DFT results

Crystal, Theory, Iridium-carbon distance in the activated complex (bond being broken) [angstrom], "Imaginary frequency of the transition state (magnitude, rigid slab) [cm⁻¹]", net Bader charge of the adsorbate at the transition state [e], Zero-point energy correction to the forward activation energy [eV]
Ir(cyclo-CCHCHCHCH)(CH2CHCHCH2)* → Ir(CH2CHCHCH2)* + cyclo-CCHCHCHCH* on Ir(211), rev-vdW-DF2, 2.94, 91, -0.22, -0.02